| Crystal | Symmetry | Theory | Theoretical direct band gap [eV] | Theoretical energy gap including spin-orbit interaction [eV] |
|---|---|---|---|---|
| GaRbBr3 | P21/c | hybrid DFT (HSE06) | 4.45 | 4.34 |